With PBE0-D3(BJ), we obtain for the gas-phase reaction Ir(hfac)(cod) + H2 → IrH(cod) + Hhfac (cod: 1,5-cyclooctadiene, hfac: hexafluoroacetylacetonato) a transition-state imaginary wavenumber (magnitude) of 941 cm^-1, a H-H distance of the breaking bond at the TS of 1.042 Å, a d(Ir-O) of the breaking bond in the transition state of 3.076 Å, a forming O-H bond length in the transition state of 1.264 Å and a forming Ir-H bond length in the transition state of 1.676 Å.

Calculations on a vacancy of O next to a vacancy of Si in ZrSiO4 (space group I41/amd) (in its lowest form at each charge) with DFT (r2SCAN) (remark: the supercell may bias an open shell's anisotropy; not checked against measurements) yield a lowest of the three principal elastic dipole components, charge -3, Fermi level pinned to the VBM (positive = lattice dilation) of 9.7 eV, an intermediate principal value of the elastic dipole tensor (positive = expansive) for charge state -3, Fermi level at the VBM of 10.3 eV and a largest elastic dipole eigenvalue at charge -3, Fermi energy at the valence-band maximum (positive if the lattice expands) of 19.9 eV.

With HSE06 on r2SCAN geometries, we obtain for a Zn atom (bonded to 5 O at 1.99 to 2.35 Å) in amorphous Ga-Zn oxide (Ga:Zn = 1:1) (defect-free, quenched sample 1) (remark: such values missed their lab check; a learned potential made the glass) a ⁶⁷Zn quadrupolar coupling constant C_Q of -15.3 MHz.

With HISS, we obtain for a F interstitial in monoclinic ZrO2 (space group P21/c) (spin magnetic moments of 1 and 0 μB in charge states 0 and -1, respectively, metastable in charge state -1) (remark: the host also self-traps holes; such values missed their lab check) a vertical emission energy for radiative capture of a hole by the defect in charge state -1 of 0.55 eV and an E_abs for hole photoemission to the valence band from q = 0 (vertical) of 4.21 eV.

With HSE06 on r2SCAN geometries, we obtain for an H atom (of a hydroxyl; nearest O at 1.001 and 1.71 Å; its O has Ga at 2.04 Å (which has 5 O), Zn at 2.16 Å (5 O), In at 2.18 Å (6 O)) at interstitial H (charge +1; as a hydroxyl; nearest metals Zn at 2.3 Å, Ga at 2.4 Å, Zn at 2.4 Å, In at 2.6 Å and Zn at 2.7 Å) in amorphous InGaZnO4 generated with a cooling rate of 3 K/ps (remark: such values missed their lab check, which had only other elements; a learned potential made the glass) a ²H quadrupole coupling constant C_Q of 0.191 MHz and a quadrupolar asymmetry of 0.03.

Calculations on randomly placed Si atoms on Rh sites in RhSi (space group Pnma) (6.0 per 100 lattice sites, or 12% of the Rh sites, atoms at rest, averaged over directions) with LDA + Kubo-Greenwood on PBEsol geometries (remark: not checked against measurements; the host has few or slow carriers, so it may be off severalfold; a cell changed shape, which a film might not allow) yield a ρ_res of 226 uOhm cm and a concentration-normalised residual resistivity of the defects of 38 μΩ cm per % of sites.

Calculations on the vapor-phase elimination of atomic F from NbFCl2 to give NbCl2 with r2SCAN-D4//ωB97X-D3(BJ) (remark: not checked against measurements) yield a BDE at 0 K of 5.89 eV.

Calculations on a C atom (in C2H7HfNO; bonded to 3 H and N; one of 2 alike) of the adsorbed product of the step (O)2Hf(NMe2)2* + H2O → (O)2Hf(NMe2)(OH)* + HNMe2 (earlier: Hf(NMe2)4 binds at O-H and loses NMe2 as HNMe2, then the grafted group loses NMe2 as HNMe2 to another O-H) on hydroxylated (-111) surface of monoclinic HfO2 with 2.3 terminal and 2.3 bridging OH groups per nm² (adsorbate coverage of 0.76 per nm²) with HSE06 ΔSCF on r2SCAN+rVV10 geometries (remark: not checked against measurements; the product may have lower forms) yield a core-level shift (CLS) of C 1s referenced to the C atom with 3 H and one N as nearest neighbors in an isolated Hf(NMe2)4 molecule of -0.46 eV.

Calculations on dissociative electron capture by gaseous InFCl2 to give InFCl + Cl⁻ with PBE0-D3(BJ)//ωB97X-D3(BJ) (remark: not checked against measurements) yield a thermochemical threshold at 0 K of 0.04 eV.

With RPBE ΔSCF on r2SCAN+rVV10 geometries, we obtain for a Cl atom (bonded to 3 W of the surface) of reacted MoO2Cl2 (split into ClMoO2 (on W) and Cl (on W)) on clean W(110) (adsorbate coverage of 0.88 per nm²) (remark: not checked against measurements; other products may be lower) a ΔBE(Cl 2p3/2) vs. Cl bonded to Mo in MoO2Cl2(g) (adsorbate-free surface work function Φ added) of -2.17 eV.

With r2SCAN+rVV10, we obtain for an unsupported (101) nanosheet comprising 8 cationic layers of orthorhombic Pca21-Hf0.5Zr0.5O2 (polar c axis, layer-by-layer Hf/Zr ordering, OH⁻ and H⁺ adsorbed on the positive and negative faces respectively, each at 2 per 37 Å²) (remark: not checked against measurements; it may have no barrier to the lower form; only metastable) an effective coordination number in cation layer 7, counted from the positively polarized surface of 6.1 and an effective coordination number in cation layer 8, counted from the positively polarized surface of 4.8.

With DFT (r2SCAN), we obtain for N interstitial at the (10-11) coherent twin boundary in Ru (space group P63/mmc) (remark: not checked against measurements) a segregation energy for the most stable site in the planar fault, with negative values meaning binding of -0.642 eV.

Calculations on ordinary Hf–O bond in the vicinity of the interface of amorphous HfO2 on amorphous In2O3 (2.0 Å into the amorphous HfO2 from interface 1, total charge 0, reaction: Hf-O + H2O → Hf-OH + H-O) with RPBE + transition-state theory with a kT/h prefactor (remark: one path at one site in one model; the bonds that change differ from those named; may include a change elsewhere in the stack; not checked against measurements) yield a decadic logarithm of the forward rate constant in 1/s, corrected for zero-point energy, at 125 °C of -0.8, a decadic logarithm of the forward rate constant in 1/s, corrected for zero-point energy, at 400 °C of 5.0, a log10 of the ZPE-corrected reverse rate constant in s⁻¹ at 125 °C of -4.1 and a log10 of the ZPE-corrected reverse rate constant in s⁻¹ at 400 °C of 3.1.

With rev-vdW-DF2//r2SCAN+rVV10, we obtain for the reaction O-H* + ZrCl4 → O-ZrCl3* + HCl (first ligand exchange) on Ge(100)-(2×1):OH,H with one OH and one H per dimer and the OH groups aligned along one side of the row (in-plane supercell area 1.28 nm²) (remark: r2SCAN+rVV10 missed its lab check on barriers) a ΔE‡ (from the adsorbed state) of 0.79 eV, an E_TS − E(separated reactants) of -0.61 eV, an activation energy of the reverse reaction starting from the adsorbed products of 0.09 eV and a max(E_j − E_i) over all states i and later states j of the reaction path, including the desorbed state of 0.81 eV.

Calculations on the gas-phase EI fragmentation AlH(OSiH3) + e⁻ → [Al(OSiH3)]⁺ + H + 2e⁻ with r2SCAN-D4//ωB97X-D3(BJ) (remark: not checked against measurements) yield a thermochemical threshold at 0 K of 10.34 eV.

With DFT (r2SCAN), we obtain for a Ga atom (bonded to 4 O; 3.05 Å from the defect) at an O vacancy (charge 0; the missing O was bonded to 1 Ga and 3 Zn; nearest metals Zn at 1.4 Å, Ga at 1.6 Å, Zn at 2.0 Å, Zn at 2.0 Å and Ga at 3.1 Å) in amorphous multicomponent oxide with In, Ga and Zn cations in a mole ratio of 1:3:2 (remark: not checked against measurements; a learned potential made the glass; with the core hole its sign may differ) a ΔE_B(Ga 1s, initial state) with respect to the pristine-film Ga average of 0.10 eV and a ΔE_B(Ga 1s, initial state) with respect to the same site in the defect-free cell of 0.23 eV.

Calculations on interstitial N in β-Ga2O3 (space group C2/m) with hybrid DFT (HSE06) (remark: a lower state may be missing; a further charge may be stable; this method missed its lab check) yield a max. stable charge state q of 3 e.

With r2SCAN+rVV10, we obtain for one HCl molecule in a-SiO2 with a low mass density (saddle-point configuration at one amorphous cell's Si8O8 ring bottleneck, nearest atom 2.79 Å from the center in the gas-free matrix, minimum penetrant–matrix distance H–O 1.77 Å) (remark: the glass is a bond-switching model; the top is approximate, as no saddle converged) a highest harmonic vibrational wavenumber of the guest in the rigid glass of 2710 cm^-1, a harmonic wavenumber ν̃ of the 2nd highest guest mode in a rigid glass matrix of 500 cm^-1, a 3rd highest harmonic eigenfrequency of the guest with the glass immobilised of 380 cm^-1, a 4th highest harmonic frequency of the guest (host atoms fixed) of 180 cm^-1 and a 5th highest harmonic frequency of the guest (host atoms fixed) of 90 cm^-1.

Calculations on N2 adsorbed on Mo(111) with optB88-vdW//rev-vdW-DF2 (remark: the same calculation in rev-vdW-DF2 missed its lab check on binding energies) yield a Gibbs free energy change on adsorption (harmonic) at 200 °C and 10 Pa of -0.10 eV, a Gibbs free energy change on adsorption (harmonic) at 300 °C and 10 Pa of 0.15 eV and a Gibbs free energy change on adsorption (harmonic) at 400 °C and 10 Pa of 0.39 eV.

With LAK on r2SCAN geometries, we obtain for germanium-doped β-Ga2O3 (C2/m) at a doping level of 9.5×10²⁰ cm⁻³ (2.5% of the gallium sites) (uncharged dopants in a regular array, each next to 4 oxygen atoms, r2SCAN lattice as before doping, mirror-only site symmetry, SOC ignored) (remark: not checked against measurements; another form is close in energy, and other methods may prefer it) a free-electron-to-donor ratio n/N_D of 1.

With ωB97M-V//ωB97X-D3(BJ), we obtain for gaseous CuEt (name: ethylcopper) (remark: not checked against measurements) a vertical ionization energy of 8.28 eV, an IE_ad of 8.02 eV, a vertical electron affinity of 0.25 eV, an electron affinity E(optimized neutral) − E(optimized anion) of 0.31 eV and a negative-ion vertical detachment energy of 0.33 eV.

Calculations on wurtzite GaN with Ca on 8.33% of the cation sites and Hf on 8.33% of the cation sites (stress-free, one quasi-random Ga40Ca4Hf4N48 cell, uniform polarization reversal through the layered hexagonal structure) with DFT (r2SCAN) (remark: not checked against measurements) yield a switching barrier E_b of 349.6 meV per formula unit, a reaction energy of polarization switching, E_final − E_initial, without dopant rearrangement of 13.3 meV per formula unit and a P_s along c (ΔP/2) of 123.1 μC/cm².

With r2SCAN+rVV10, we obtain for vacancy-compensated Sr-doped Hf0.5Zr0.5O2 (monoclinic, P21/c) with 3.12% Sr on cation sites and 1.56% vacancies on O sites (on a (111) polar-phase template at 0% epitaxial strain, in its own energetically favored orientation, one Zr16Hf15SrO63 quasirandom configuration) (remark: the monoclinic phase is strongly distorted) a mean BEC of Sr of 2.66 e, a mean BEC of Hf of 5.21 e, a mean BEC of Zr of 5.28 e and a mean BEC of O of -2.62 e.

With harmonic transition-state theory on r2SCAN+rVV10//rev-vdW-DF2, we obtain for the reaction Al(CH3CH(CH2)CH3)F2* → AlF2* + CH3CH(CH2)CH3* on Al/Ni-terminated NiAl(110) (remark: the same calculation in rev-vdW-DF2 missed its lab check on barriers) a log10 of the forward rate coefficient in s⁻¹ at 200 °C of 3.4, a log10 of the forward rate coefficient in s⁻¹ at 300 °C of 5.1, a log10 of the forward rate coefficient in s⁻¹ at 400 °C of 6.3, a log10 of the reverse rate constant in s⁻¹ at 300 °C, per site at unit coverages of 9.7 and a reactive sticking coefficient at 300 °C (log10) of 0.0.

Calculations on LiC6 (space group P6/mmm) (geometry optimized at the r²SCAN level) with LAK + Boltzmann transport with a constant mean free path (remark: the same calculation in r2SCAN missed its lab check; so anisotropic that a polycrystal's value can lie far from the mean) yield an ordinary Hall coefficient R_0 at 295 K in a weak field parallel to a (negative for electron-like carriers) of -3.86 ×10⁻¹⁰ m³/C, a weak-field ordinary Hall constant at 295 K for a c-axis field (positive if hole-like) of -0.028 ×10⁻¹⁰ m³/C and a directional mean of the ordinary Hall coefficient for ω_cτ ≪ 1 at 295 K (R_H < 0 for electrons) of -2.58 ×10⁻¹⁰ m³/C.

With DD-PBE0 on HSE06 geometries, we obtain for B substituting for Si in hafnon (HfSiO4) (charge +1, spin 1, about C2v symmetry) (remark: a lower, rearranged state exists) an integrated spin density summed over all B sites of -0.03 electrons, an integrated spin density summed over all Hf sites of -0.03 electrons, an integrated spin density summed over all O sites of 2.06 electrons and an integrated spin density summed over all Si sites of 0.00 electrons.

Calculations on Cu substituting for O in IrO2 (space group P42/mnm) (chemical potentials bounded by the elemental phases or spontaneous vacancy formation, competing compounds not considered) with DFT (r2SCAN) (remark: not checked against measurements; a structure wasn't relaxed in its final electronic state) yield a dissolution energy of Cu from bulk Cu (Ir-rich) of 3.43 eV and a dissolution energy of Cu from bulk Cu (O-rich) of 4.86 eV.

Calculations on an additional In atom dissolved in a-SiC:H (42% H) (charge state 0, averaged over the lowest-energy site in each cell) with HSE06 on r2SCAN geometries (remark: not checked against measurements; the glass is a bond-switching model) yield a formation energy with μ_In set to the energy of an isolated In atom of -0.05 eV.

With DFT (r2SCAN), we obtain for a Ga vacancy near the interface of Al2O3 on GaN(0001) (6.1 Å into the GaN from interface 1, the Ga face, (0001), of GaN against Al2O3, at a site bonded to 4 N, Fermi level at the VBM of GaN, against α-Ga) (remark: one site in one model; not checked against measurements) a ΔE_f, charge state 0 of 7.50 eV, a ΔE_f, charge state -1 of 8.46 eV and a ΔE_f, charge state -2 of 9.79 eV.

Calculations on an O atom (bonded to 4 In; 2.97 Å from the defect) at an O vacancy (charge 0; the missing O was bonded to 3 In; nearest metals In at 1.3 Å, In at 2.2 Å, In at 3.0 Å, Zn at 3.3 Å and In at 3.3 Å) in amorphous multicomponent oxide with In, Ga and Zn cations in a mole ratio of 5:1:6 with LAK on r2SCAN geometries (remark: such values missed their lab check; a learned potential made the glass; includes a lasting rearrangement of the glass) yield an oxygen-17 quadrupolar coupling C_Q of -1.53 MHz.

With hybrid DFT (HSE06), we obtain for a Si vacancy near the interface of pseudomorphic Si0.75Ge0.25 on Si(001) (2.0 Å into the Si from interface 1, at a site bonded to 4 Si) (remark: one site in one model; a nearby site is lower; a lower state of another sort isn't counted; this method missed its lab check) a trap energy E_T − E_v in Si0.75Ge0.25 band-edge reference, vertical transition 0 → -1 of 0.67 eV, a lattice relaxation energy following the vertical 0 → -1 transition of 0.21 eV, a trap energy E_T − E_v in Si0.75Ge0.25 band-edge reference, vertical transition -1 → 0 of 0.31 eV, a lattice relaxation energy following the vertical -1 → 0 transition of 0.14 eV and a ΔQ (0/-1) of 3.3 amu^½ Å.

Calculations on H loss from Ta(NH2)Br3* to give Ta(NH)Br3* and H* on the N-terminated (10-11) facet of epsilon-TaN with rev-vdW-DF2 (remark: this method puts whole depositions too far uphill) yield a reaction energy at infinite separation of the adsorbed species of -1.01 eV.